First-principles data

At the HSE06 level, the tin–zinc complex (Sn$_{\mathrm{In}}$–Zn$_{\mathrm{In}}$) in bixbyite In$_{2}$O$_{3}$ (space group No. 206) (charge +1, spin 1/2, on the In site with 6 O at a mean 2.19 Å and the In site with 6 O at a mean 2.19 Å, about C1 symmetry, nucleus: In with 6 O at 2.12 to 2.29 Å, 4.79 Å from the atom with the most spin) (remark: a lower, rearranged state exists; the isotropic part lacks core polarization) shows a smallest-magnitude principal value of the ¹¹⁵In hyperfine tensor of -40.5 MHz, an A(¹¹⁵In) principal value (second largest in magnitude) of -44.8 MHz and a principal ¹¹⁵In hyperfine coupling constant of largest magnitude of -45.0 MHz.
At the ωB97X-D3(BJ) level, the reaction of RuF5 with H2O2 to form Ru(OOH)F4 and HF in the gas phase shows a Ru–F interatomic distance for the bond that reacts in the first reactant of 1.83 Å, a Ru–F Mayer bond order in the first reactant (reacting bond) of 0.89, a Hirshfeld atomic charge on ruthenium in reactant 1 of 1.02 e, a d(H–O) of the reacting bond in the second reactant of 0.97 Å and a Mayer's bond order for the reacting hydrogen-oxygen bond in the second-listed reactant of 0.98.
At the r2SCAN+rVV10 level, CO on AlN(10-10) (F on every top Al, H on every top N, one each) (coverage 1.08 per nm², intact) shows a shortest non-bonded adsorbate C to surface H distance of 2.54 Å and a largest change in C–O bond distance upon adsorption of -0.003 Å.
According to HSE06, Pt on Ga's site in zinc-blende GaAs (space group F-43m) (charge 0, spin 3/2, about Td symmetry, nucleus: As with 1 Pt at 2.44 Å and 3 Ga at 2.45 to 2.46 Å, 2.44 Å from the atom with the most spin, mean of 4 alike) (remark: the ground state is unsure) has a ⁷⁵As nuclear quadrupole coupling constant of 24.7 MHz, a quadrupole asymmetry parameter of 0.00, an integrated spin magnetization in the atom's Voronoi volume of 0.256 electrons, an integrated s spin density inside the atomic PAW sphere of 0.010 electrons, a l = 1 component of the spin population in the atom's PAW sphere of 0.117 electrons and a d-orbital spin population in the atom's PAW sphere of 0.005 electrons.
According to r2SCAN+rVV10 on rev-vdW-DF2 geometries, an ordered monolayer of the alkyne C14H26 (R-C≡CH → RCC* + ½ H2, R = dodecyl) on bare (111)-oriented silver surface (remark: this kind of calculation missed its lab check) has a most stable coverage by energy per molecule (among 3.97, 4.63 and 5.56) of 4.63 molecules/nm².
At the PBE0-D3(BJ)//ωB97X-D3(BJ) level, the gas-phase reaction of Pt(CH$_{3}$)$_{2}$(cod) and SiH(CH$_{3}$)$_{3}$ yielding PtH(CH$_{3}$)(cod) and Si(CH$_{3}$)$_{4}$ (cod: 1,5-cyclooctadiene) (remark: not checked against measurements; part of the path wasn't followed, so the barrier may be higher) shows an enthalpy change at 298 K from the separated reactants to the singlet activated complex of step 1 of 2 of 58.1 kJ/mol.
At the r2SCAN ΔSCF on HSE06 geometries level, an O atom (bonded to 2 Si at 1.62 to 1.63 Å with an angle of 143°; 4.3 Å from the defect's centre; 0.6 Å into the amorphous SiO2 from the interface) at a Si vacancy with added 2 H (charge 0; 3.4 Å into the Si from the interface) in a stack of SiO$_{2}$ film on the Si(001) substrate in model 3 (remark: atoms' shifts narrowly missed their lab check; one small model of the interface) shows an O 1s BE shift vs. the same atom without the defect of -0.03 eV.
According to transition-state theory on r2SCAN+rVV10 with RPBE's prefactor, an isolated Cu adatom at a close-packed step edge of Ni(100) (remark: this method missed its lab check on barriers; the prefactor is assumed, and may be tenfold off) has an exchange rate per path for step descent at 25 °C of 9.6e-06 s⁻¹, an exchange rate per path for step descent at 100 °C of 0.032 s⁻¹, an exchange rate per path for step descent at 250 °C of 320 s⁻¹ and an exchange rate per path for step descent at 400 °C of 54000 s⁻¹.
According to r2SCAN-D4//ωB97X-D3(BJ), the gas-phase dissociative ionization e⁻ + InCl2(hfac) → InCl(hfac) + Cl⁺ + 2 e⁻ (hfac: hexafluoroacetylacetonato) (remark: not checked against measurements) has a 0 K thermochemical threshold energy of 16.81 eV.
According to HSE06 on r2SCAN geometries, an O atom (bonded to 1 In and 3 Zn at 1.90 to 2.64 Å) in amorphous In-Ga-Zn oxide (In:Ga:Zn = 5:1:3) (defect-free, quenched sample 6) (remark: such values missed their lab check; a learned potential made the glass) has a ¹⁷O QCC (C_Q) of 5.61 MHz.
According to rev-vdW-DF2 on r2SCAN+rVV10 geometries, a lone platinum (Pt) atom on free-standing pristine monolayer 1H-WSe$_{2}$, lattice stretched 4% in both in-plane directions (remark: not checked against measurements; the top is a crossing of two electronic states; a trap on the path costs more to leave; assumes that the spin changes freely) has a ΔE‡ for passage through the sheet, relative to the landing site of 1.11 eV.
According to G0W0@ωB97X-D3(BJ)//ωB97X-D3(BJ), gaseous GaMe(NH2) (name: amido(methyl)gallium) (remark: not checked against measurements) has a binding energy of the occupied level numbered 7 from the HOMO, degenerate sets counted once of 15.0 eV, a binding energy of the occupied level numbered 8 from the HOMO, degenerate sets counted once of 16.1 eV, a binding energy of the occupied level numbered 9 from the HOMO, degenerate sets counted once of 22.1 eV, a binding energy of the occupied level numbered 10 from the HOMO, degenerate sets counted once of 25.1 eV, a binding energy of the occupied level numbered 11 from the HOMO, degenerate sets counted once of 25.7 eV and a binding energy of the occupied level numbered 12 from the HOMO, degenerate sets counted once of 26.4 eV.
At the HSE06 on r2SCAN geometries level, an In atom (bonded to 6 O at 2.12 to 2.25 Å) (the lower in coupling of 2 such) in amorphous multicomponent oxide with In, Ga and Zn cations in a mole ratio of 3:1:1 (defect-free, quenched sample 7) (remark: such values missed their lab check, which had only other elements; a learned potential made the glass) shows an indium-115 quadrupolar coupling C_Q of -166 MHz.
According to r2SCAN with HSE06 band edges, Re on Ca's site in CaF2 (space group Fm-3m) (in the growth that favours it most, with chemical potentials relative to the elements of 0 eV for Re and -6.83 eV for Ca) (remark: the defect may not keep this charge in a larger cell; an unsure finite-size correction; not checked against measurements) has an E$_{f}$(q = -5, E$_{F}$ = E$_{VBM}$) of 47.47 eV.
At the transition-state theory on RPBE with r2SCAN+rVV10's prefactor level, a single Zn adatom on the Ir(100) surface (remark: the same calculation in r2SCAN+rVV10 missed its lab check on barriers) shows a hopping rate per path in the easiest direction at 25 °C of 570 s⁻¹, a hopping rate per path in the easiest direction at 100 °C of 55000 s⁻¹, a hopping rate per path in the easiest direction at 250 °C of 1e+07 s⁻¹ and a hopping rate per path in the easiest direction at 400 °C of 1.8e+08 s⁻¹.
At the PBEsol on HSE06 geometries level, the calcium–indium complex (Ca$_{\mathrm{Ga}}$–In$_{\mathrm{Ga}}$) in wurtzite GaN (charge +1, spin 1, about Cs symmetry, nucleus: N with 3 Ga at 1.96 to 1.99 Å and 1 Ca at 2.26 Å, with the most spin, mean of 2 alike) shows a ¹⁴N isotropic hyperfine coupling constant of 5.80 MHz, a ¹⁴N anisotropic hyperfine constant b (A∥ = a + 2b) of 8.73 MHz, a ¹⁴N nuclear quadrupole coupling constant of 0.39 MHz and an integrated spin magnetization in the atom's Voronoi volume of 0.382 electrons.
According to rev-vdW-DF2 on r2SCAN+rVV10 geometries, 1T-TiS$_{2}$ monolayer, free-standing, with adjacent upper-face and lower-face S vacancies at minimum separation and one Sr atom (remark: the same calculation in r2SCAN+rVV10 missed its lab check; includes a lasting relaxation of the sheet; the empty opening is metastable) has an E$_{sheet}$ + E$_{free}$ atom − E$_{sheet}$+atom at the most stable site of 4.34 eV, a transition-state energy for penetration relative to the free atom of -2.59 eV, an energy at the most stable site relative to an adatom on the pristine sheet of 0.17 eV and a transition-state energy for passing through the sheet, relative to an adatom on the pristine sheet of 1.92 eV.
At the r2SCAN level, ordered Zr-for-Mo substitution (1 per 16 Mo sites) in Mo (space group No. 229) (neutral Mo15Zr cell of symmetry Pm-3m, in tension along [100], other stresses relaxed) shows an ε$_{trans}$ (⊥ load, ⊥ [010]) at ε$_{axial}$ = +12.5% of -3.2 %, an ε$_{trans}$ (⊥ load, ⊥ [010]) at ε$_{axial}$ = +15% of -4.1 % and an ε$_{trans}$ (⊥ load, ⊥ [010]) at ε$_{axial}$ = +17.5% of -5.0 %.
At the r2SCAN+rVV10//rev-vdW-DF2 level, the reaction Al(C2H5)3* + ZrF4* → Al(C2H5)3F* + ZrF3* on Al-terminated D023-ZrAl3(110) (remark: this method puts whole depositions too far uphill) shows a ΔE of reaction with adsorbates at infinite separation of 0.86 eV.
According to r2SCAN, an O atom (bonded to 2 In and 2 Ga at 1.91 to 2.30 Å) in amorphous In-Ga oxide (In:Ga = 2:1) (defect-free, quenched sample 8) (remark: such values missed their lab check; a learned potential made the glass) has a ¹⁷O QCC (C_Q) of 3.34 MHz and a η (EFG) of 0.39.
According to RPBE//r2SCAN+rVV10, the etch step (*N)2(*NH)SiF + CHF3(g) → (*N)2SiF2 + *NH(CHF2) (CHF3 breaking the Si-N back bond (to *NH)) on a-Si$_{3}$N$_{4}$ with coverages of 4.3 nm⁻² for F and 4.3 nm⁻² for NH (at the Si that starts bonded to F at 1.59, N at 1.69, N at 1.80 and N at 1.84 Å, whose 1.69 Å bond breaks, 1.16 nm² cell) (remark: r2SCAN+rVV10 missed its lab check on barriers; a state is metallic, and so sensitive to the k-mesh; a structure isn't fully relaxed; its edge-sharing tetrahedra may be unusually reactive; one patch of a glass that a learned potential made; one site of one small amorphous model; other bonds change too; the surface is metastable, as it has a lower form) has a barrier height ΔE‡ above the adsorbed pre-reaction complex of 2.29 eV, a ΔE‡ measured from the separated reactants of 2.41 eV, a backward barrier of 4.60 eV and an overall activation energy (maximum energy increase from any state to any subsequent state) of 2.41 eV.
At the binary-encounter-Bethe (BEB) theory on G0W0 levels//ωB97X-D3(BJ) level, gaseous InH(NMe2) (name: (dimethylamido)hydridoindium) (remark: not checked against measurements) shows a total electron impact ionisation cross-section at 8 eV of 0.0369 Å², a total electron impact ionisation cross-section at 10 eV of 0.725 Å², a total electron impact ionisation cross-section at 12 eV of 1.52 Å², a total electron impact ionisation cross-section at 15 eV of 3.01 Å², a total electron impact ionisation cross-section at 20 eV of 5.96 Å² and a total electron impact ionisation cross-section at 30 eV of 10.0 Å².
At the rev-vdW-DF2 level, the band of the antisymmetric N-C stretch of CH3 bonded to N (mixed with the rock of CH3 bonded to N; one mode per cell) at the reacting site after the step O-Hf(C5H5)(NMe2)2* → O-HfH(C5H5)(NMe2)* + MeN=CH2 (earlier: HfCp(NMe2)3 binds at O-H and loses NMe2 as HNMe2) on α-cristobalite SiO$_{2}$(101) surface with 4.9 single silanol groups per nm² (1.6 nm² cell) (remark: the product may have lower forms) shows an average length of the stretching bonds of 1.455 Å.
At the HSE06 on r2SCAN geometries level, a Ga atom (bonded to 4 O; to 5 O without the defect; 2.24 Å from the defect) at an O vacancy (charge +2; the missing O was bonded to 1 Ga and 3 Zn; nearest metals Zn at 2.2 Å, Ga at 2.2 Å, Zn at 2.2 Å, Zn at 2.6 Å and Ga at 3.2 Å) in amorphous multicomponent oxide with In, Ga and Zn cations in a mole ratio of 2:1:3 (remark: such values missed their lab check; a learned potential made the glass; includes a lasting rearrangement of the glass) shows a nuclear quadrupole coupling constant C_Q of ⁷¹Ga of 9.4 MHz.